DFT results

According to ωB97X-D3(BJ), gaseous Se(OH)(OiPr)⁻ (doublet, anion of: hydroxo(isopropoxo)selenium) has a Hirshfeld charge on the Se atom of -0.15 e, a Hirshfeld charge on the hydroxo ligand of -0.36 e, a Hirshfeld charge on the isopropoxo ligand of -0.49 e, a Hirshfeld spin population on the Se atom of 0.69, a Hirshfeld spin population on the hydroxo ligand of 0.15 and a Hirshfeld spin population on the isopropoxo ligand of 0.16.
At the ωB97X-D3(BJ) level, gaseous SeO2(OH)⁻ (singlet, anion of: hydroxodioxoselenium) shows a Hirshfeld charge on the Se atom of 0.32 e, a least positive Hirshfeld charge on one lone O on the central Se of -0.54 e, a most positive Hirshfeld charge on one lone O on the central Se of -0.53 e and a Hirshfeld charge on the hydroxo ligand of -0.26 e.